Simulation summary

formula  space group  theory  largest on-site spin moment (sphere-integrated) [μB]  total energy of the lowest non-AM ordering minus that of the lowest AM ordering [meV per magnetic atom]
RbGdFeO₃  P2₁/m, monoclinic  r2SCAN+U  6.84  -13